Calculated properties

Task: estimate the vdW-DF-cx result for Pt8AgAu (P2/m, monoclinic).
Answer: average DOS within approximately ±0.4 eV of the Fermi level 1.242 states/eV per atom

Q: What does DFT (r2SCAN) give for InAl5N3P3 (P3m1)?
A: The average DOS within approximately ±0.4 eV of the Fermi level is 0.069 states/eV per atom.

Q: What does DFT (r2SCAN) give for a S-on-Se substitution (S_Se) (site 4 of 7) in Mo3VSe7Te (P3m1, trigonal) (substitution level 1/21)?
A: The average DOS within approximately ±0.4 eV of the Fermi level is 0.181 states/eV per atom, the spin polarization around the Fermi energy is -8.65 %, the total spin magnetic moment of the cell is 3.021 μB and the maximum spin magnetic moment on a single atom is 1.078 μB.

Task: estimate the r²SCAN+SOC result for a neutral Cu-on-Rh antisite (Cu_Rh) (4-fold site) in Sc2Rh5CuB2 (P4/mbm, tetragonal) (40-atom host supercell).
Answer: average DOS within approximately ±0.4 eV of the Fermi level 0.449 states/eV per atom

Q: What does optB88-vdW give for a neutral Al vacancy (next to 9 Al, 2 Ca and 1 Rh) in CaRhAl11 (P-1) (26-atom cell)?
A: The average DOS within approximately ±0.4 eV of the Fermi level is 0.372 states/eV per atom.

Q: What does HISS give for a W-on-Ta substitution (W_Ta) in TaNi6Zn (P4/mmm, tetragonal) (substitution level 1/4)?
A: The average DOS within approximately ±0.4 eV of the Fermi level is 0.379 states/eV per atom.

Q: What does DFT (PBEsol) give for a neutral C vacancy defect (v_C) in Ti2GaC (R-3m, rhombohedral) (28-atom host supercell)?
A: The average DOS within approximately ±0.4 eV of the Fermi level is 0.533 states/eV per atom.

Q: What does DFT (r2SCAN) give for an Ag-on-Ru substitution (Ag_Ru) in RuSn2 (I4/mcm, tetragonal) (substitution level 1/8)?
A: The average DOS within approximately ±0.4 eV of the Fermi level is 0.489 states/eV per atom.

Task: estimate the rVV10 result for Hf3PtSe8 (P-3m1, trigonal) (remark: doubtful: the result may have an error that comes from the set-up or the analysis).
Answer: average DOS within approximately ±0.4 eV of the Fermi level 0.136 states/eV per atom

Q: What does DFT (r2SCAN) give for a neutral Rh vacancy defect (v_Rh) in IrRh2CoO8 (Cmmm, orthorhombic) (24-atom host supercell)?
A: The average DOS within approximately ±0.4 eV of the Fermi level is 0.419 states/eV per atom, the spin polarization around the Fermi energy is -17.50 % and the maximum spin magnetic moment on a single atom is 0.607 μB.

Task: estimate the optB88-vdW result for AuCu3Sn2Bi2 (P3m1, trigonal).
Answer: average DOS within approximately ±0.4 eV of the Fermi level 0.412 states/eV per atom

Q: What does DFT (r2SCAN) give for a neutral Mn-on-Fe antisite (Mn_Fe) in Mn2FeGa (P4/mmm, tetragonal) (32-atom host supercell) (remark: doubtful: it relaxed to a cell whose proportions differ from the given one's by over 8%)?
A: The average DOS within approximately ±0.4 eV of the Fermi level is 0.620 states/eV per atom, the spin polarization around the Fermi energy is -57.80 %, the total spin magnetic moment of the cell is 74.72 μB and the maximum spin magnetic moment on a single atom is 3.490 μB.

Q: What does rVV10 give for a Si-on-S substitution (Si_S) in 1T-TiS2 (substitution level 1/18)?
A: The average DOS within approximately ±0.4 eV of the Fermi level is 0.567 states/eV per atom.

Task: estimate the DFT (r2SCAN) result for Pd substituting for Y (8-fold site) in Y5Si3 (P63/mcm) (5% Pd).
Answer: average DOS within approximately ±0.4 eV of the Fermi level 0.544 states/eV per atom

Task: estimate the rev-vdW-DF2 result for a Sn-on-In substitution (Sn_In) in HfPdIn (P31m, trigonal) (substitution level 1/9).
Answer: average DOS within approximately ±0.4 eV of the Fermi level 0.482 states/eV per atom

Q: What does hybrid DFT (HSE06) give for HfTiPd4 (Cmmm)?
A: The average DOS within approximately ±0.4 eV of the Fermi level is 0.443 states/eV per atom.

Q: What does DFT (PBEsol) give for a Hf-on-Mo substitution (Hf_Mo) (site 3 of 5) in TaWMo14 (P4/mmm, tetragonal) (substitution level 1/28)?
A: The average DOS within approximately ±0.4 eV of the Fermi level is 0.533 states/eV per atom.

Q: What does r²SCAN+D3(BJ) give for an O-on-Se substitution (O_Se) in 1T-TiSe2 (P-3m1, trigonal) (substitution level 1/18) (remark: doubtful: the average over energy may be far from the value at the Fermi level itself, and can even change the other way)?
A: The average DOS within approximately ±0.4 eV of the Fermi level is 0.250 states/eV per atom.

Q: What does DFT (r2SCAN) give for a neutral La vacancy defect (v_La) in La2AgCu3As4 (P-4m2, tetragonal) (30-atom host supercell)?
A: The average DOS within approximately ±0.4 eV of the Fermi level is 0.270 states/eV per atom.

Q: What does r²SCAN+SOC give for Ta11Nb (Cmmm)?
A: The average DOS within approximately ±0.4 eV of the Fermi level is 1.297 states/eV per atom.

Task: estimate the DFT (PBEsol) result for a Sn-on-Si substitution (Sn_Si) (site 7 of 11) in Si11C3 (Cm, monoclinic) (substitution level 1/33).
Answer: average DOS within approximately ±0.4 eV of the Fermi level 0.211 states/eV per atom

Q: What does DFT (PBEsol) give for a Cl-on-S substitution (Cl_S) in Y2SiS (I41/amd, tetragonal) (25% Cl-doped)?
A: The average DOS within approximately ±0.4 eV of the Fermi level is 0.216 states/eV per atom.

Q: What does r²SCAN+rVV10 give for a neutral Y vacancy in YNi4As2 (P42/mnm) (28-atom cell)?
A: The average DOS within approximately ±0.4 eV of the Fermi level is 0.778 states/eV per atom.

Task: estimate the hybrid DFT (HSE06) result for YNiSi (I41md, tetragonal).
Answer: average DOS within approximately ±0.4 eV of the Fermi level 0.501 states/eV per atom

Task: estimate the OFR2 result for HfCo2P2 (P-3m1, trigonal).
Answer: average DOS within approximately ±0.4 eV of the Fermi level 0.712 states/eV per atom

Q: What does HSE06+D3(BJ) give for a Ca-on-Ta substitution (Ca_Ta) (site 1 of 2) in 4Hb-TaS2 (P63/mmc, hexagonal) (substitution level 1/12)?
A: The average DOS within approximately ±0.4 eV of the Fermi level is 0.371 states/eV per atom.

Q: What does BEEF-vdW give for a neutral Cr-on-W antisite (Cr_W) (14-fold site) in W8Cr (I4/mmm, tetragonal) (27-atom host supercell)?
A: The average DOS within approximately ±0.4 eV of the Fermi level is 0.589 states/eV per atom.

Task: estimate the DFT (PBEsol) result for a neutral Zr-on-Y antisite in Y4ZrN5 (I4/m) (30-atom cell).
Answer: average DOS within approximately ±0.4 eV of the Fermi level 0.179 states/eV per atom

Q: What does HISS give for a neutral Pd vacancy defect (v_Pd) (3-fold site) in Pd5S2 (P-1, triclinic) (28-atom host supercell)?
A: The average DOS within approximately ±0.4 eV of the Fermi level is 0.343 states/eV per atom.

Task: estimate the GAM result for a neutral Ti vacancy defect (v_Ti) (site 3 of 5) in WTi5C4Si2 (P3m1, trigonal) (48-atom host supercell).
Answer: average DOS within approximately ±0.4 eV of the Fermi level 0.312 states/eV per atom

Task: estimate the HISS result for Cu substituting for Ni (site 1 of 2) in RuPtNi2Al4 (P4/mmm) (1 in 8).
Answer: average DOS within approximately ±0.4 eV of the Fermi level 0.248 states/eV per atom

Task: estimate the hybrid DFT (HSE06) result for Nb substituting for Zr in Zr2V3W (R-3m) (25% Nb).
Answer: average DOS within approximately ±0.4 eV of the Fermi level 1.053 states/eV per atom